compound  system  method  calculated maximum gap around the Fermi energy [eV]  calculated ε(lowest unoccupied) − ε(highest occupied) [eV]
Sb₂SeTe₂  ultrathin sheet  DFT (PBEsol)  0.723  0.723